Calculated properties

crystal; space group; case; functional; remark; result
Ta2Si; I4/mcm; 0.2 at.% excess Ta; r2SCAN + dilute-defect thermodynamics; this method missed its lab check on diffusion in compounds; "effective activation energy at 300 °C of diffusion by the Ta vacancy, formation plus migration (in the basal plane) 6.87 eV; effective activation energy at 300 °C of diffusion by the divacancy, formation plus migration (in the basal plane) 5.75 eV; effective activation energy at 300 °C of diffusion by the Ta interstitial, formation plus migration (in the basal plane) 7.92 eV"
tantalum disilicide; #180; Ta-rich by 0.2 at.%; r2SCAN + dilute-defect thermodynamics; "this method missed its lab check on diffusion in compounds; a lower path may exist"; "effective activation energy at 300 °C of diffusion by the Ta vacancy, formation plus migration (along c) 9.49 eV; effective activation energy at 300 °C of diffusion by the Si antisite-vacancy pair, formation plus migration (along c) 14.54 eV; effective activation energy at 300 °C of diffusion by the divacancy, formation plus migration (along c) 7.90 eV; effective activation energy at 300 °C of diffusion by the Ta interstitial, formation plus migration (along c) 5.86 eV"